Cs₃PO₄ in R3m by PBEsol -> formation enthalpy -2.19 eV atom⁻¹ [lab value: Cs3PO4 (Pnma): formation enthalpy = -1909 kJ/mol (298 K)]
FrLaO2 in P4/nmm by HSE06 -> calculated electronic band gap 3.77 eV
CuScCl₄ in Cmcm by r²SCAN+D4 -> formation enthalpy -1.82 eV atom⁻¹
ScBC in Cmcm by r²SCAN+rVV10 -> net spin moment 0.00 μB per atom